CN in Pnnm, Be substituting for N, 1 in 16; HSE06; a-axis length 3.868 Å; lattice parameter b 5.344 Å; unit cell dimension c 2.385 Å; mean dopant-site bond length (CN = 3) 1.689 Å; volume change per atom 1.581 %
ScHfNi in Pnma, (001) surface, 11.4 Å film; HSE06; work function 2.9 eV
IrTe₆V₂(100) surface in No. 12, thickness t = 9.6 Å; r2SCAN; work function 5.2 eV
F₆MgRb₂Zn in No. 123, neutral Rb-site vacancy (V_Rb), 30-atom supercell; PBEsol; total spin moment ms of the cell 0.972 μB; highest spin moment of any atom 0.108 μB
Rb2TiBr4I2 in C2/m, (010) surface, 15.0 Å film; N12-SX; electron affinity 4.2 eV
MgV6P4 in P-6m2, Se substituting for P (6-fold site), 1 in 12; r²SCAN+SOC; density of states within about 0.4 eV of the Fermi energy 0.798 states/eV per atom
HfSi₄Ti in No. 51; N12 (remark: doubtful: it includes the strain energy of another functional's geometry); formation enthalpy -0.8 eV/atom
HgSSeZn in No. 8; HSE06; calculated widest band gap in the vicinity of the Fermi level 0.705 eV; calculated highest occupied to lowest unoccupied eigenvalue gap 0.705 eV
UBN in Cmcm; r2SCAN; formation enthalpy -1.1 eV/atom
PdNi2Au3Sn6 in P-3m1; PET-OMat-S (machine-learned potential); elastic stiffness coefficient c44 37.57 GPa; isotropic Poisson ratio (VRH) 0.358; longitudinal wave speed cL in a polycrystal 3.480 km s⁻¹; transverse elastic wave velocity in the polycrystal 1.637 km s⁻¹; Debye temperature from elastic constants 199.4 K
aragonite CCaO₃(001) surface in No. 62, thickness t = 11.9 Å; r2SCAN; surface energy 0.7 J/m²; vs measured: CCaO3 (R-3c): surface energy = 0.23 J/m² (single crystal, solid-vapour)
MoNbS₃Se in No. 1; r²SCAN-L; density of states within about 0.4 eV of the Fermi energy 0.501 states/eV per atom
CrGeO₄(110) surface in No. 109, thickness t = 6.6 Å; HSE06; magnetization M 0.3 μB/atom
BGa₃N₃P in No. 156; WC; calculated Eg (direct) 0.427 eV
Ru3B in Cmcm, (110) surface, 8.0 Å film; PBEsol; work function 4.5 eV
PdRhSe₃ in No. 148; r2SCAN; density of states within about 0.2 eV of the Fermi energy 0.569 states/eV per atom
V2O5 in C2/m, sheet, 1 layer; rVV10; formation enthalpy -2.4 eV/atom
AuHfZn₄ in No. 191, neutral Au-site vacancy (V_Au), 36-atom cell, μi = μi(pure element); SevenNet-l3i5 (machine-learned potential); E_form 1.6 eV
Pd₃Se₄ in No. 2, S-on-Se substitution (S_Se) (5-fold site), 1 out of 20; PET-OMAD-S (machine-learned potential); substitution energy 0.1 eV
YbCo2 in Fd-3m; PBEsol; a-axis length 7.005 Å; vs measured: a = 7.06 Å (C15 Cu2Mg type)
YZr2Cu9 in R-3m, neutral Cu vacancy (site 1 of 3), 36-atom cell; HSE03; density of states within about 0.4 eV of the Fermi energy 0.730 states/eV per atom
LaAl3O6 in C2/c; HSE06; a-axis length 10.82 Å; lattice parameter b 8.894 Å; unit cell dimension c 6.216 Å
double perovskite CrMn₂O₆Sb, neutral Sb-site vacancy (V_Sb), 40-atom supercell; r²SCAN+rVV10 (remark: not the ground state); total spin moment ms of the cell 47 μB; highest spin moment of any atom 4.230 μB
InNi₂Sn₃ in No. 224; r2SCAN; B0 94 GPa